{"formula": "orthorhombic F3Pb2", "sg": "Pmc21", "xc": "r²SCAN+rVV10", "magnetization M [μB per atom]": 0.00}
{"formula": "rhombohedral Ba2CaCs6I12", "sg": "R-3", "xc": "r2SCAN", "modulus of rigidity (G) [GPa]": 5, "modulus of elasticity [GPa]": 14}
{"formula": "tetragonal Fe2GaSm5", "sg": "I4/mcm", "case": "(001) surface", "xc": "r2SCAN", "WF [eV]": 3.46}
{"formula": "orthorhombic O6SiSn2", "sg": "P21212", "xc": "r2SCAN", "enthalpy of formation [eV atom⁻¹]": -2.20}
{"formula": "Y2GaP3", "sg": "Pnma", "xc": "r²SCAN+rVV10", "enthalpy of formation [eV atom⁻¹]": -1.22}
{"formula": "monoclinic AlInO4Sn", "sg": "P21/m", "xc": "r²SCAN+rVV10", "calculated density [g/cc]": 5.93, "energy relative to competing phases [meV/atom]": 60, "cohesive energy per atom [eV atom⁻¹]": 5.28}
{"formula": "Y2TiO3(O2)2", "sg": "Pnma", "xc": "r²SCAN+rVV10", "enthalpy of formation [eV atom⁻¹]": -2.99}
{"formula": "CuCoO2", "sg": "P63/mmc", "xc": "r²SCAN+U", "enthalpy of formation [eV atom⁻¹]": -1.06}
{"formula": "orthorhombic SnTi2Zn3", "sg": "Immm", "xc": "r2SCAN", "magnetization M [μB per atom]": 0.00}
{"formula": "orthorhombic CaFe2Ge2Si2Y", "sg": "Amm2", "xc": "r2SCAN", "magnetization M [μB per atom]": 0.00}
{"formula": "cubic Mo3W", "sg": "Fm-3m", "xc": "r2SCAN", "magnetization M [μB per atom]": 0.00}
{"formula": "monoclinic Ho2O12S3", "sg": "C2", "xc": "r²SCAN+rVV10", "V/N [Å3/atom]": 12.8}